An O atom (of a hydroxyl; neighbours Ga at 1.88 Å (which has 4 O), In at 2.14 Å (5 O); H at 1.007 Å; 1.01 Å from the defect) at interstitial H (charge +1; as a hydroxyl; nearest metals Ga at 2.4 Å, In at 2.7 Å, In at 2.7 Å, Ga at 3.0 Å and Zn at 3.3 Å) in amorphous In-Ga-Zn oxide (In:Ga:Zn = 1:3:2) was studied in LAK ΔSCF on r2SCAN geometries (remark: a learned potential made the glass; without the cell's charged background, about 0.2 eV higher per unit of positive charge), where its core-electron binding energy shift ΔCEBE of O 1s from the O mean in the defect-free film equals 1.34 eV.
An O atom (neighbours Ga at 1.90 Å (which has 4 O), Zn at 2.00 Å (4 O), In at 2.21 Å (5 O), In at 2.51 Å (5 O); 2.5 Å from the defect) at interstitial H (charge -1; as H on metal; nearest metals Ga at 1.6 Å, Ga at 2.0 Å, Ga at 2.8 Å, Zn at 3.3 Å and In at 3.4 Å) in low-density amorphous structure of InGaZnO4 at 4.75 grams per cubic centimetre was studied in LAK ΔSCF on r2SCAN geometries (remark: not checked against measurements; a learned potential made the glass; usually not the lowest form at this charge; without the cell's charged background, about 0.2 eV higher per unit of positive charge), where its core-electron binding energy shift ΔCEBE of O 1s from the O mean in the defect-free film equals -0.11 eV.